Simulation summary

[DD-PBE0 on HSE06 geometries] GaP, Cr_Ga, charge 0, spin 3/2, about C3v symmetry, nucleus: P with 3 Ga at 2.35 Å and 1 Cr at 2.38 Å, 2.38 Å from the atom with the most spin (remark: the isotropic part lacks core polarization): A_iso(³¹P) = -10.7 MHz, ³¹P anisotropic hyperfine coupling constant b (A∥ = a + 2b) = 2.34 MHz
[DFT-HSE06] zinc-blende InP (F-43m), Si on In's site next to interstitial H, charge +1, spin 1/2, about C3v symmetry, nucleus: P with 1 H at 1.58 Å and 3 In at 2.55 Å, with the most spin (remark: this charge is never the stable one; the isotropic part lacks core polarization): A_iso(³¹P) = 341 MHz, ³¹P anisotropic hyperfine coupling constant b (A∥ = a + 2b) = 126 MHz
[PBEsol on HSE06 geometries] 4H-SiC, Mg_Si–P_Si center, 4H polytype, charge +1, spin 1, on the quasi-cubic site of Si and the quasi-cubic site of Si, about C1 symmetry, nucleus: P with 4 C at 1.75 to 1.83 Å, part of the defect, 3.79 Å from the atom with the most spin (remark: the isotropic part lacks core polarization; in a test radical the isotropic part was over 25% off the all-electron value): A_iso(³¹P) = -3.64 MHz, ³¹P anisotropic hyperfine coupling constant b (A∥ = a + 2b) = 0.35 MHz